DFT results

[DFT (PBEsol)] RhCuAl2 (space group P4/mmm, tetragonal): ρ_calc = 7.013 g/cc, average distance from each atom to its closest neighbor = 2.567 Å, lattice parameter a = 2.962 Å, length of lattice vector c = 5.947 Å, average nearest-neighbor distance at the 8-coordinate Cu site = 2.566 Å